Nb6FeRu in Pm-3 by PBEsol (remark: without LO-TO splitting) => highest-frequency Γ mode without LO–TO splitting 307 1/cm
1T-PtSe2, (0001) biaxial strain, ε = +0.75% by r2SCAN+D3(BJ) (remark: without LO-TO splitting) => highest-frequency Γ mode without LO–TO splitting 226 1/cm
GaBN2 in P-6m2 by BEEF-vdW (remark: doubtful: it relaxed to a cell whose proportions differ from the given one's by over 8%; without LO-TO splitting) => highest-frequency Γ mode without LO–TO splitting 1011 1/cm
Ba3PbO4 in Cmmm by LDA (remark: without LO-TO splitting) => highest-frequency Γ mode without LO–TO splitting 403 1/cm
MnCo2Pt8 in C2/m by MACE-MPA-0 (machine-learned potential) (remark: without LO-TO splitting) => highest-frequency Γ mode without LO–TO splitting 202 1/cm
HgIn4As4Te in R3m by MACE-MPA-0+D3(BJ) (machine-learned potential) (remark: without LO-TO splitting) => highest-frequency Γ mode without LO–TO splitting 219 1/cm
Ru3Co4Ag in Cm by PET-OMat-S (machine-learned potential) (remark: without LO-TO splitting) => highest-frequency Γ mode without LO–TO splitting 288 1/cm
Zn2InAs2 in I4/mmm by PET-OMAD-S (machine-learned potential) (remark: without LO-TO splitting) => highest-frequency Γ mode without LO–TO splitting 191 1/cm
AgCd5 in I4/mcm by PET-MAD-S 1.6 (machine-learned potential) (remark: without LO-TO splitting) => highest-frequency Γ mode without LO–TO splitting 188 1/cm
Mn13Sn3 in Pm-3m by PET-OMat-S (machine-learned potential) (remark: without LO-TO splitting) => highest-frequency Γ mode without LO–TO splitting 283 1/cm
SnTiBr6 in Fm-3m by LDA (remark: without LO-TO splitting) => highest-frequency Γ mode without LO–TO splitting 223 1/cm
Ni2Co3Cu3Al2 in Pm by EAM (force field) (remark: without LO-TO splitting) => highest-frequency Γ mode without LO–TO splitting 393 1/cm